{"formula": "ordered Hg0.75Zn0.25Te(11-20)", "sg": "R3m", "case": "t_film = 9.1 Å", "xc": "DFT (PBEsol)", "ionisation energy [eV]": 4.98}
{"formula": "Ga3AlP3Sb", "sg": "R3m", "case": "(11-20) surface, 9.9 Å film", "xc": "r2SCAN meta-GGA", "specific surface energy [J/m²]": 0.69}